Compound; Case; Functional; Remark; Fermi-referenced Ru 3d5/2 XPS binding energy calibrated to a single measured peak [eV]; Ru 3d5/2 CLS relative to the substrate component [eV]; Initial-state component of the Ru 3d5/2 binding energy shift with respect to the substrate line [eV]; Final-state contribution to the Ru 3d5/2 core-level shift relative to the substrate peak [eV]
bare Ru(0001); "surface Ru atom (bonded to H and 9 Ru; level with the adsorbate-free surface's top heavy atom; one of 2 alike) beside the adsorbed product of the step NH2* → NH* + H* (earlier: NH2 is adsorbed alone), coverage 0.99 per nm²"; r2SCAN ΔSCF on r2SCAN+rVV10 geometries; the product may have lower forms; 279.72; -0.28; -0.21; -0.07